{"compound": "Sb₂AsS₂", "system": "neutral S on the Sb site (3-fold site) in a sheet, 30-atom simulation cell, with respect to the elemental phases", "method": "HSE06 hybrid DFT", "remark": "doubtful: it includes the strain energy of another functional's geometry", "formation energy E_f [eV]": 0.97}
{"compound": "YCu₂Bi₂Te₂O₄", "space_group": "I4/mmm, tetragonal", "system": "neutral vacant Bi site, 33-atom simulation cell, with respect to the elemental phases", "method": "SOGGA", "remark": "doubtful: it includes the strain energy of another functional's geometry", "formation energy E_f [eV]": 4.80}
{"compound": "ScGa3Al2N6", "space_group": "P-4m2", "system": "neutral Al vacancy, 48-atom cell, from the pure elements", "method": "PET-OMat-S (machine-learned potential)", "formation energy E_f [eV]": 8.35}
{"compound": "WMoSe4", "space_group": "P-6m2", "system": "neutral F interstitial, 24-atom cell, from the pure elements", "method": "MS1", "remark": "doubtful: it includes the strain energy of another functional's geometry", "formation energy E_f [eV]": 0.19}
{"compound": "Ag₅Cu", "space_group": "P4/mmm, tetragonal", "system": "neutral Ag interstitial, Cu-rich limit, 24-atom supercell", "method": "r2SCAN meta-GGA", "formation energy E_f [eV]": 1.94}
{"compound": "Zr₂Sn", "space_group": "Pnma, orthorhombic", "system": "neutral vacant Zr site (site 1 of 2), Zr-rich limit, 24-atom supercell", "method": "DFT (PBEsol)", "formation energy E_f [eV]": 2.43}
{"compound": "Ru3Te8", "space_group": "R-3", "system": "neutral O interstitial, 33-atom cell, Ru-rich", "method": "r2SCAN meta-GGA", "formation energy E_f [eV]": -0.66}
{"compound": "Sn₃Ge₉Si₂", "space_group": "P1, triclinic", "system": "neutral vacant Ge site (site 2 of 9), 28-atom simulation cell, with respect to the elemental phases", "method": "PET-MAD-S 1.6 (machine-learned potential)", "formation energy E_f [eV]": 2.17}
{"compound": "Sr₂CuSi", "space_group": "R3m, rhombohedral", "system": "neutral vacant Sr site (site 2 of 2), 28-atom simulation cell, with respect to the elemental phases", "method": "DFT (PBEsol)", "formation energy E_f [eV]": 2.22}
{"compound": "AuCuSn₂", "space_group": "P3̄m1, trigonal", "system": "neutral vacant Sn site (next to 6 Au), 36-atom simulation cell, with respect to the elemental phases", "method": "r2SCAN meta-GGA", "remark": "doubtful", "formation energy E_f [eV]": 0.99}
{"compound": "PtCuTe4", "space_group": "P2/m", "system": "neutral Cu vacancy, 48-atom cell, from the pure elements", "method": "r2SCAN+SOC", "remark": "doubtful: it includes the strain energy of another functional's geometry", "formation energy E_f [eV]": 0.68}
{"compound": "SnBr2", "space_group": "Pnma", "system": "neutral Br interstitial, 24-atom cell, Sn-rich", "method": "BEEF-vdW", "remark": "doubtful: it includes the strain energy of another functional's geometry", "formation energy E_f [eV]": 3.24}
{"compound": "Sr₃Ta₂TiO₉", "space_group": "P3̄m1, trigonal", "system": "neutral vacant Sr site (site 2 of 2), 30-atom simulation cell, with respect to the elemental phases", "method": "vdW-DF-cx", "remark": "doubtful: it includes the strain energy of another functional's geometry", "formation energy E_f [eV]": 3.15}
{"compound": "Li₂CdGe", "space_group": "Fm3̄m, cubic", "system": "neutral vacant Ge site, 32-atom simulation cell, with respect to the elemental phases", "method": "MACE-MPA-0 (machine-learned potential)", "formation energy E_f [eV]": 0.87}
{"compound": "PtZn7", "space_group": "Fm-3m", "system": "neutral C interstitial, 32-atom cell, Zn-rich", "method": "r2SCAN+rVV10", "formation energy E_f [eV]": 3.03}
{"compound": "ordered Si₀.₅Ge₀.₂₅Sn₀.₂₅", "space_group": "P3m1, trigonal", "system": "neutral Sn on the Ge site (next to 1 Si and 3 Sn), 36-atom simulation cell, with respect to the elemental phases", "method": "MACE-MPA-0 (machine-learned potential)", "formation energy E_f [eV]": 0.44}
{"compound": "TeSO4", "space_group": "Cc", "system": "neutral O vacancy (site 4 of 4), 24-atom cell, from the pure elements", "method": "DFT (PBEsol)", "formation energy E_f [eV]": 2.64}
{"compound": "Ba₄Au₃Zn", "space_group": "Pmm2, orthorhombic", "system": "neutral vacant Zn site, 32-atom simulation cell, with respect to the elemental phases", "method": "r2SCAN meta-GGA", "formation energy E_f [eV]": 0.36}
{"compound": "SnSi₃C₂Ge₂", "space_group": "Pm, monoclinic", "system": "neutral Sn on the Si site (site 5 of 6), 32-atom simulation cell, with respect to the elemental phases", "method": "DFT (PBEsol)", "formation energy E_f [eV]": 1.00}
{"compound": "SiSn", "space_group": "P2/m", "system": "neutral Sn interstitial, 24-atom cell, Sn-rich", "method": "vdW-DF2", "remark": "doubtful: it includes the strain energy of another functional's geometry", "formation energy E_f [eV]": 3.13}
{"compound": "CrI3", "space_group": "P-31m", "system": "neutral H interstitial, 24-atom cell, Cr-rich", "method": "MS1", "remark": "doubtful: it includes the strain energy of another functional's geometry", "formation energy E_f [eV]": 1.69}
{"compound": "Ir2Rh", "space_group": "P4/mmm", "system": "neutral Ir-on-Rh antisite, 54-atom cell, Ir-rich", "method": "r2SCAN meta-GGA", "formation energy E_f [eV]": -0.07}
{"compound": "VCrMnSi", "space_group": "F-43m", "system": "neutral V vacancy, 32-atom cell, from the pure elements", "method": "DFT (PBEsol)", "formation energy E_f [eV]": 2.65}
{"compound": "TiNbSi₄", "space_group": "C2/m, monoclinic", "system": "neutral vacant Ti site, 36-atom simulation cell, with respect to the elemental phases", "method": "PET-OMat-S (machine-learned potential)", "formation energy E_f [eV]": 2.68}
{"compound": "InGaAl₄P₆", "space_group": "P3m1, trigonal", "system": "neutral vacant Al site (site 4 of 4), 48-atom simulation cell, with respect to the elemental phases", "method": "BEEF-vdW", "remark": "doubtful: it includes the strain energy of another functional's geometry", "formation energy E_f [eV]": 4.60}
{"compound": "Sc6InN7", "space_group": "R-3", "system": "neutral H interstitial, 28-atom cell, from the pure elements", "method": "SevenNet-l3i5 (machine-learned potential)", "formation energy E_f [eV]": 1.25}
{"compound": "BaSrZn₂SiSn", "space_group": "P3m1, trigonal", "system": "neutral Zn interstitial, 24-atom simulation cell, with respect to the elemental phases", "method": "optB88-vdW", "remark": "doubtful: it includes the strain energy of another functional's geometry", "formation energy E_f [eV]": 0.67}
{"compound": "Ga7P2As5", "space_group": "Cm", "system": "neutral Ga vacancy (site 5 of 7), 28-atom cell, from the pure elements", "method": "r2SCAN+rVV10", "formation energy E_f [eV]": 3.74}
{"compound": "Y₂Ni₂O₇", "space_group": "Fd3̄m, cubic", "system": "neutral O interstitial, 44-atom simulation cell, with respect to the elemental phases", "method": "BLYP", "remark": "doubtful: it includes the strain energy of another functional's geometry", "formation energy E_f [eV]": 2.82}
{"compound": "KNaLi₂S₂", "space_group": "P4mm, tetragonal", "system": "neutral K on the Na site, 24-atom simulation cell, with respect to the elemental phases", "method": "MACE-MPA-0 (machine-learned potential)", "formation energy E_f [eV]": -0.12}
{"compound": "MgZrGe2O7", "space_group": "C2", "system": "neutral O interstitial, 33-atom cell, from the pure elements", "method": "HSE06 hybrid DFT", "formation energy E_f [eV]": 2.92}
{"compound": "Sr₂NiGe", "space_group": "R3m, rhombohedral", "system": "neutral vacant Sr site (site 1 of 2), 28-atom simulation cell, with respect to the elemental phases", "method": "SevenNet-l3i5 (machine-learned potential)", "formation energy E_f [eV]": 1.54}